| Compound | System | Theory | Remark | Result |
|---|---|---|---|---|
| a-Al₂O₃ (7.2 F/nm²) | surface Al atom (bonded to F and 4 O, and to I of the adsorbate; 1.9 Å below the adsorbate-free surface's top heavy atom) beside intact adsorbed SiH2I2, θ = 0.90 nm⁻² | PBEsol ΔSCF on r2SCAN+rVV10 geometries | its lab check passed, but had no case like this; one small patch, and a learned potential made the glass; the surface is metastable, as it has a lower form; its calibration, in a metal, may not carry over | core-level Al 2p3/2 binding energy (from the vacuum level of the adsorbate-free surface, calibrated to one measured line) 81.44 eV |
| clean Al(111) surface | surface Al atom (bonded to 8 Al, and to O of the adsorbate; 0.2 Å above the adsorbate-free surface's top heavy atom) beside intact adsorbed HCOOH, θ = 0.91 nm⁻² | RPBE ΔSCF on r2SCAN+rVV10 geometries | its lab check passed, but had no case like this | core-level Al 2p3/2 binding energy (from the Fermi level, calibrated to one measured line) 73.12 eV; core-level Al 2p3/2 binding-energy shift (relative to the substrate's own line) 0.48 eV |